Simulation summary

clean TiN (100) facet, reaction Ru(chd)(CO)3 → Ru(chd)(CO)2* + CO* (Ru(chd)(CO)3 = tricarbonyl(1,3-cyclohexadiene)ruthenium) at a full inhibitor layer of butanethiol (bound by BuSH → C4H9S* + ½ H2; 5.6 per nm²), less one molecule per cell,, 1.78 nm² cell / r2SCAN+rVV10 (remark: not checked against measurements; from a constrained structure, not a true saddle; the inhibitors move aside, over an unknown barrier; the reference layer relaxed to a lower form; the true top may be higher) / apparent activation energy relative to the separated reactants 1.89 eV / ETS − EIS, with the adsorbed state as initial state (IS) 2.38 eV / ΔE‡ shift of the TS level by the inhibitor (inhibited − uninhibited, best site on each) 2.82 eV
pristine W(110), reaction Mo(CO)6 → Mo(CO)5* + CO* at a full inhibitor layer of benzenethiol (bound by PhSH → C6H5* + S* + ½ H2; 2.0 per nm²), 1.48 nm² cell / r2SCAN+rVV10 (remark: not checked against measurements) / apparent activation energy relative to the separated reactants 0.60 eV / ETS − EIS, with the adsorbed state as initial state (IS) 1.21 eV / ΔE‡ shift of the TS level by the inhibitor (inhibited − uninhibited, best site on each) 6.21 eV / reaction energy from the separated reactants to the adsorbed products -1.49 eV
pristine Cu(111), reaction RuO4 → RuO3* + O* at a full inhibitor layer of methanesulfonic acid (bound by MeSO3H → CH3SO3* + ½ H2; 5.4 per nm²), less one molecule per cell,, 1.48 nm² cell / optB88-vdW//r2SCAN+rVV10 (remark: not checked against measurements; the inhibitors move aside, over an unknown barrier; the reference layer relaxed to a lower form) / apparent activation energy relative to the separated reactants -0.15 eV / ETS − EIS, with the adsorbed state as initial state (IS) 1.29 eV / ΔE‡ shift of the TS level by the inhibitor (inhibited − uninhibited, best site on each) 1.75 eV / reaction energy from the separated reactants to the adsorbed products -0.43 eV
amorphous SiOCN network in which 11% of the atoms are hydrogen (simulation cell Si40O40N18C10H14), reaction Si-C + NH3 → Si-NH2 + H-C of one molecule with one Si-C bond, lowest found in a search over such bonds / r2SCAN on r2SCAN+rVV10 geometries (remark: barely checked against measurements; the glass is a bond-switching model; probably about 0.2 eV too low, to judge by coupled cluster on molecules) / energy of the transition state with respect to the separated reactants (free molecule and glass) 0.47 eV
pristine Mo(110), reaction MoO2Cl2 → MoOCl2* + O* at a full inhibitor layer of acetylacetone (enol) (bound by Hacac → C5H7O2* + ½ H2; 3.3 per nm²), 1.54 nm² cell / rev-vdW-DF2//r2SCAN+rVV10 (remark: not checked against measurements; from a constrained structure, not a true saddle; the inhibitors move aside, over an unknown barrier; the top may be a constrained point on the way into the layer) / apparent activation energy relative to the separated reactants 0.10 eV / ΔE‡ shift of the TS level by the inhibitor (inhibited − uninhibited, best site on each) 4.74 eV
amorphous HfO2 with 6.7×10¹⁴ OH/cm², reaction HfCl4 → HfCl3* + Cl* at a full inhibitor layer of benzenethiol (bound by PhSH + OH* → C6H5S* + H2O; 4.2 per nm²), less one molecule per cell,, 1.19 nm² cell / rev-vdW-DF2//r2SCAN+rVV10 (remark: not checked against measurements; one patch of a glass that a learned potential made; the top may be a constrained point on the way into the layer) / apparent activation energy relative to the separated reactants -0.17 eV / ETS − EIS, with the adsorbed state as initial state (IS) 0.81 eV / ΔE‡ shift of the TS level by the inhibitor (inhibited − uninhibited, best site on each) 1.59 eV
Ge(100)-(2×1), with one Cl on each dimer atom, etch step (*Ge)2GeCl2 + Cl(g) → (*Ge)GeCl3 + *Ge• (Cl• breaking the Ge-Ge back bond; once the site has reacted with 1 Cl2), 1.28 nm² cell / r2SCAN+rVV10 (remark: this method missed its lab check on barriers; includes the strain of a crowded layer; semilocal DFT tends to lower or remove radicals' barriers; the path was followed in a higher electronic state; without the halogen atom's spin-orbit coupling) / ETS relative to the separated reactants -0.24 eV
amorphous SiO2 with 4.1×10¹⁴ OH/cm², reaction O-H* + Ru(EtCp)2 → O-Ru(EtCp)* + EtCpH (Ru(EtCp)2 = bis(ethylcyclopentadienyl)ruthenium) at a full inhibitor layer of (dimethylamino)trimethylsilane (bound by SiMe3(NMe2) + H* → SiC3H9* + C2H7N; 2.8 per nm²), 1.45 nm² cell / HSE06-D3(BJ)//r2SCAN+rVV10 (remark: not checked against measurements; a higher saddle may lie on the way; an unconfirmed saddle; one patch of a glass that a learned potential made; the slab has a lower form) / apparent activation energy relative to the separated reactants 3.78 eV / ETS − EIS, with the adsorbed state as initial state (IS) 4.47 eV
amorphous Si3N4, reaction Si-N + NH3 → Si-NH2 + H-N of one molecule with one Si-N bond, at one 1.65 Å bond picked for a low transition state and for a low product, with the attacked Si bonded to 4 N, and the leaving N to 3 Si at angles of 118° and 132° to the bond / rev-vdW-DF2 on r2SCAN+rVV10 geometries (remark: barely checked against measurements; a learned potential made the glass; probably about 0.2 eV too low, to judge by coupled cluster on molecules; the attacked bond doesn't fully break) / energy of the transition state with respect to the separated reactants (free molecule and glass) 0.63 eV / energy barrier relative to the most stable pre-reaction complex at the bond 1.30 eV
pristine Ru(0001), reaction [C2H2N3]H* + Hf(NMe2)4 → [C2H2N3]Hf(NMe2)3* + HNMe2 (Hf(NMe2)4 = tetrakis(dimethylamido)hafnium) at a full inhibitor layer of 1,2,4-triazole (bound by triazole → C2H3N3*; 3.8 per nm²), 1.57 nm² cell / r2SCAN+rVV10 (remark: not checked against measurements) / apparent activation energy relative to the separated reactants 0.03 eV / ETS − EIS, with the adsorbed state as initial state (IS) 0.97 eV / reaction energy from the separated reactants to the adsorbed products -0.25 eV / energy of the separated products relative to the separated reactants -0.51 eV
amorphous Al2O3 with 7.2 OH per nm², reaction [C5H7O2]* + Mo(cht)(CO)3 → [C5H7O2]Mo(cht)(CO)2* + CO (Mo(cht)(CO)3 = tricarbonyl(cycloheptatriene)molybdenum) at a full inhibitor layer of acetylacetone (enol) (bound by Hacac + OH* → C5H7O2* + H2O; 3.6 per nm²), 1.11 nm² cell / r2SCAN+rVV10 (remark: not checked against measurements; an unconfirmed saddle; one patch of a glass that a learned potential made; the slab has a lower form) / apparent activation energy relative to the separated reactants 1.03 eV / ETS − EIS, with the adsorbed state as initial state (IS) 1.72 eV
amorphous TiO2 with 4.1 OH per nm², reaction O-H* + HfCl4 → O-HfCl3* + HCl at a full inhibitor layer of aniline (bound by aniline + OH* → C6H6N* + H2O; 2.7 per nm²), less one molecule per cell,, 1.46 nm² cell / rev-vdW-DF2//r2SCAN+rVV10 (remark: not checked against measurements; one patch of a glass that a learned potential made) / apparent activation energy relative to the separated reactants -1.35 eV / ETS − EIS, with the adsorbed state as initial state (IS) 0.72 eV / ΔE‡ shift of the TS level by the inhibitor (inhibited − uninhibited, best site on each) -0.17 eV / reaction energy from the separated reactants to the adsorbed products -1.37 eV / energy of the separated products relative to the separated reactants -1.06 eV